Computed values

Task: estimate the r2SCAN+rVV10 result for the reaction In-O + H2S → In-SH + H-O of one molecule with one In-O bond in amorphous phase of InGaZnO4 (at one 2.12 Å bond picked as typical, with the attacked In bonded to 5 O, and the leaving O to 4 In at angles of 90°, 99° and 117° to the bond, with the molecule beside it, before it reacts) (remark: a learned potential made the glass; other bonds change too).
Answer: Bader charge on In at the site of attack 1.90 e, net Bader charge on the departing O -1.27 e, AIM charge on the sulfur atom from the reactant molecule 0.15 e and atoms-in-molecules (AIM) net charge of the transferred hydrogen -0.09 e